r2SCAN+U gives rhombohedral rubidium nickel oxide RbNi2O4 (space group No. 166) a largest atomic moment of 1.65 μB, a magnetisation of 0.00 T and a lead of parallel spins over the best other order of -2 meV per magnetic atom.

DFT-PBE gives tetragonal ScGeTe (space group No. 129) a formation energy of -0.8 eV per atom.

r2SCAN+rVV10 gives orthorhombic cesium copper thorium telluride CsCuThTe3 (space group No. 62) (no spin) a calculated band gap of 1.0 eV.

hybrid DFT (HSE06) gives Pb2ZnF6 (space group Imm2) a volume of 15 Å³ per atom.

hybrid DFT (HSE06) gives KLiSO4 (space group I-4) a calculated band gap of 7.5 eV.

HSEsol gives trigonal Ba2H3I (space group No. 164) a calculated least direct gap of 3.39 eV and a density of 4.94 g/cm³.

DFT (r2SCAN) predicts that monoclinic Cu2GeSe3 (space group No. 9) has a magnetic moment of 0.0 μB per atom.

DFT-PBE predicts that half-Heusler BiPdTb has a formation energy of -0.9 eV per atom.

vdW-DF3-opt2 predicts that orthorhombic lanthanum beryllium oxide LaBeO (space group No. 63) has a formation energy of -2.0 eV per atom.

r2SCAN+rVV10 predicts that rhombohedral Y2Na2PoSe3 (space group No. 160) has a volume of 27 Å³ per atom.

DFT (r2SCAN) gives orthorhombic V2FePt3 intermetallic (space group No. 65) a volume of 14 Å³ per atom.

r2SCAN+U gives rhombohedral zinc nickel oxide ZnNiO2 (space group No. 166) a formation energy of -1.4 eV per atom.